- CoIrSb5As in C2/m, no. 12: r2SCAN shear modulus μ 69 GPa, Young's modulus of elasticity 170 GPa
- V4NiB4 in Immm, no. 71: r2SCAN enthalpy of formation -0.76 eV atom⁻¹
- Ti5ReOs4 in R-3m, no. 166: r2SCAN ρ 13.44 g/cm^3, formation energy with respect to competing phases 5 meV/atom, cohesive energy per atom 7.04 eV atom⁻¹, density of states at the Fermi level 0.28 per eV per atom
- Cu2MgO4 in P2/c, no. 13: r2SCAN K0 99 GPa
- marcasite-type FeP2: r2SCAN ρ 5.19 g/cm^3, formation energy with respect to competing phases -37 meV/atom, cohesive energy per atom 4.25 eV atom⁻¹ [experimental value: density = 5.07 g/cm³ (X-ray)]
- Cu2In9N8 in I-4m2, no. 119, (101) surface: r2SCAN surface energy σ 1.41 J m-2
- MgO in Fm-3m, no. 225: r2SCAN+rVV10 magnetization M 0.00 Bohr magnetons per atom
- Zn3Si4H4Br6 in P-3m1, no. 164: r2SCAN+rVV10 shear modulus μ 14 GPa, Young's modulus of elasticity 36 GPa
- Ag3PSe4 in Cm, no. 8, no spin: r2SCAN+rVV10 enthalpy of formation -0.13 eV atom⁻¹
- CdGe2Se in Pmm2, no. 25: HSE06 calculated smallest direct band-gap energy Eg,dir 0.45 eV, ρ 5.40 g/cm^3
- KHI2 in Immm, no. 71: r2SCANh (remark: with spin-orbit coupling) formation energy with respect to competing phases 52 meV/atom
- ThCoSi in P63/mmc, no. 194: r2SCAN magnetization M 0.21 Bohr magnetons per atom
- Na2Li10Sn3Sb in P4/mmm: r2SCAN enthalpy of formation -0.45 eV atom⁻¹
- LiSrAs in P-6m2, no. 187, temperature: 300, grain: 50: Boltzmann equation in PET-MAD, on a structure that the potential relaxed and DFT didn't MLIP-BTE ⟨κ_lat⟩ at 300 K 4.31 W/mK, phonon thermal conductivity in the direction of highest conductivity at 300 K from Boltzmann transport calculations with an ML potential 4.70 W/mK, lattice thermal conductivity along the least conductive direction at 300 K (BTE, machine-learned potential) 4.12 W/mK, ratio of maximum to minimum directional lattice thermal conductivity at 300 K from the Boltzmann transport equation with a machine learning interatomic potential 1.14, κL,avg (300 K, isotopically pure, BTE, MLIP) 4.36 W/mK, average phonon broadening relative to mode frequency at 300 K from the BTE with a machine-learning force field 1.31 %
- CaAl2C2 in P-3m1: r2SCAN atomic volume 13.0 Å^3/atom
- Mg2NbO2F3 in Pnma, no. 62: r2SCAN shear modulus μ 74 GPa, Young's modulus of elasticity 185 GPa
- chalcopyrite CdSiAs2 in I-42d, no. 122: r2SCAN+rVV10 shear modulus μ 34 GPa, Young's modulus of elasticity 89 GPa
- BaCoN in Cmcm: r2SCAN atomic volume 21.5 Å^3/atom
- SrCu2Si in R-3m, no. 166: r2SCAN Allen-Dynes logarithmic average frequency ωln calculated with the r2SCAN functional 14.3 meV, electron–phonon coupling constant times mean square phonon energy in r2SCAN 103 meV²
- AgMn4O8 in Cm, no. 8: r2SCAN magnetization M 0.08 Bohr magnetons per atom
- BiMg2GaO6 in R3, no. 146, (0001) surface: r2SCAN surface energy σ 1.28 J m-2
- LiAg2SbSeS3 in Pc: at 0 K, r2SCAN largest component of the clamped Pockels tensor 6.57 pm/V, constant-strain n³r normalised by the permittivity along the field for the most favourable direction 12.12 pm/V, largest n³r at constant strain 110.1 pm/V
- TiRu2Te in Fm-3m, no. 225: r2SCAN highest magnetic moment on any atom 0.86 μ_B, μ_0M_s 0.34 T, absolute value of the spin polarization at EF 54 %
- chalcopyrite BeSiN2 in I-42d: r2SCAN (remark: without LO-TO splitting) ω_max(Γ) 902 1/cm